First-principles data

clean TiN (100) facet, dicarbonyl(cyclopentadienyl)(ethyl)ruthenium adsorbed on a full inhibitor layer of acetylacetone (enol) (bound by Hacac → C5H7O2* + ½ H2; 3.4 per nm²), less one molecule per cell,, A = 1.78 nm² per cell by optB88-vdW//r²SCAN+rVV10 (remark: not checked against measurements; its electronic state is in doubt) -> molecular adsorption energy (negative if bound) -0.60 eV